First-principles data

According to transition-state theory on rev-vdW-DF2//r2SCAN+rVV10, the reaction [C2H3O2]* + Hf(MeCp)2Me2 → Me* + [C2H3O2]Hf(MeCp)2Me (Hf(MeCp)2Me2 = dimethylbis(methylcyclopentadienyl)hafnium) at a full inhibitor layer of acetic acid (bound by AcOH + NH2* → C2H3O2* + NH3; 4.3 per nm²) on amorphous Si3N4 with 4.3 NH2 and 4.3 NH per nm² (1.16 nm² cell, gas at 10 Pa) (remark: not checked against measurements; its edge-sharing tetrahedra may be unusually reactive; one patch of a glass that a learned potential made; the slab has a lower form; with estimated vibrations) has an Arrhenius activation energy of the gaseous product's desorption step, 250 °C of 0.73 eV and a log10(k_des/s⁻¹) of the gaseous product at 250 °C of 13.0.

At the transition-state theory on HSE06-D3(BJ)//r2SCAN+rVV10 level, the reaction Mo(C6H6)(C6H6·H)* + H2 → MoH(C6H6)(C6H6·H)* + H* (with that H on an atom that held the fragment, and then MoC12H14 leaves to the gas) on amorphous SiO2 with 4.1 OH per nm², carrying the product of O-H* + Mo(C6H6)2 → O-Mo(C6H6)(C6H6·H)* (1.45 nm² cell, gas at 10 Pa) (remark: not checked against measurements; one patch of a glass that a learned potential made; the precursor's own reaction is doubtful; the slab has a lower form; with estimated vibrations) shows an Arrhenius activation energy of the gaseous product's desorption step, 250 °C of 1.42 eV and a log10(k_des/s⁻¹) of the gaseous product at 250 °C of 5.6.